First-principles data

- body-centered cubic molybdenum(110) surface, 19.8-Å-thick slab: GGA-PBE density of states within about 0.2 eV of the Fermi energy 0.753 states/eV per atom
- TiZrSi₂ in P2₁/m: GGA-PBEsol (remark: without LO-TO splitting) highest Γ-point phonon frequency 428 cm-1
- Cd₄Te₃S in Pm3̄m: GGA-PBEsol (remark: doubtful: the cell and its end members may not have kept one structure) ΔE_mix vs. Fm3̄m CdTe and Fm3̄m CdS 62.34 meV/atom
- HgMgS₂(112̄0) surface in R3m, 8.3-Å-thick slab: PW91 calculated band gap Eg 1.72 eV
- Al₅Ag₂Ni in Pmm2: GGA-PBEsol density of states within about 0.2 eV of the Fermi energy 0.359 states/eV per atom, Hill shear modulus 23.44 GPa, E_VRH 65.48 GPa
- Zr₂CN(101̄0) surface in R3̄m, 4.7-Å-thick slab: GGA-PBE workfunction 4.11 eV
- chalcopyrite copper gallium diselenide(110) surface, 7.9-Å-thick slab: LDA (remark: doubtful: it includes the strain energy of another functional's geometry) specific surface energy 0.58 J/m2
- Si3C in P3m1, (11-20) surface, 6.7 Å film: r²SCAN ionization energy 4.85 eV